Simulation summary

Task: estimate the PET-OMat-S (machine-learned potential) result for Al2CO [I-42d].
Answer: volume 11.4 Å³ per atom